DFT results

orthorhombic MnNb36Si23 (Pmm2) was studied in r2SCAN meta-GGA, where its shear modulus equals 121 GPa and its Young's modulus equals 302 GPa.
Within r2SCAN meta-GGA, β1-Cu3Al (Fm-3m) is found to have a net moment of 0.00 μB/atom.
the tetragonal TaHfN2(210) surface (P4/mmm) was studied in r2SCAN meta-GGA, where its surface energy equals 1.80 J/m2.
Within r2SCAN meta-GGA, monoclinic Ga4Ti3 (P2/m) is found to have a bulk modulus of 117 GPa.
The (100) surface of AgTiO(PO4) (Pna21) was studied in r2SCAN meta-GGA, where its ionization energy equals 7.58 eV.
Within r2SCAN meta-GGA, cubic Fe15Ti16Sb (Fm-3m) is found to have a largest atomic moment of 2.15 μB, a magnetisation of 0.23 T and a size of the spin polarisation at Fermi level of 16 %.
Within r2SCAN meta-GGA, Lu4MnS7 (Cm) is found to have a bulk modulus of 82 GPa.
The (100) surface of PdSbTe (P213) was studied in r2SCAN meta-GGA, where its work function equals 4.71 eV.
Within RPBE, the tetragonal HfGeSe(001) surface (P4/nmm) is found to have an adsorption energy of CO by RPBE of -0.206 eV.
Within r2SCAN meta-GGA, the monoclinic BiAg3Se4(111) surface (C2/m) is found to have a work function of 4.74 eV.
Within r2SCAN meta-GGA, the alpha-Sr3P2O8(0001) surface is found to have an ionization energy of 4.60 eV.
Within r2SCAN+rVV10, orthorhombic CdCu2SiS4 (Pmn2_1) is found to have an energy of formation of -0.64 eV/atom.